Formula; System; Method; Remark; Core-level N 1s binding-energy shift (relative to N on Si's site at charge -1) [eV]
Si; (N_i + N_Si) complex, charge 0, atom: N with 3 Si at 1.77 to 1.82 Å, part of the defect; HSE06 ΔSCF on r2SCAN geometries; "such values missed their lab check; one k-point can split like atoms by about 0.3 eV"; 0.33